Simulation summary

GGA-PBEsol run on Cu2WBr6 (R-3, rhombohedral) (remark: doubtful: a missing or small moment may come from starting with too little spin, or none) finished: calculated band gap E_g = 0.00 eV
AM05 run on AgInGa (Ima2, orthorhombic), lattice parameters set to AgInSn values finished: calculated band gap E_g = 0.00 eV
r²SCAN run on Sr2ZnAsBi (Cmc21, orthorhombic) finished: calculated band gap E_g = 0.38 eV
HSE run on Heusler ZrPd2Al (Fm-3m), +3% biaxial strain in the (001) plane finished: calculated band gap E_g = 0.00 eV; vs measured: unstrained ZrPd2Al (Heusler, Fm-3m): band gap = 0 eV (a metal, no gap)
HSE run on KHSe (R3m, rhombohedral) finished: calculated band gap E_g = 3.70 eV
HSE12s run on MgTiPtCu (F-43m, cubic), lattice parameters set to MgTiPtPd values finished: calculated band gap E_g = 0.00 eV
HSE run on ordered Mg0.5Zn0.5Te (P-4m2, tetragonal), superlattice, 2/2 stacking finished: calculated band gap E_g = 2.61 eV
DD-PBE0 run on Cs2K2AgAuSb2 (P-1, triclinic) finished: calculated band gap E_g = 1.56 eV
GGA-PBEsol run on CdHg2Mn2O5 (R3m, rhombohedral) finished: calculated band gap E_g = 0.00 eV
HSE run on Mg2CoSn (P63/mmc, hexagonal), +1% uniaxial deformation along [11-20] finished: calculated band gap E_g = 0.00 eV
HSE run on CsSrInBr6 (P312, trigonal), lattice parameters set to CsSrInCl6 values finished: calculated band gap E_g = 4.19 eV
HSE run on Na2CdZn3AlGaSe8 (P1, triclinic) finished: calculated band gap E_g = 2.49 eV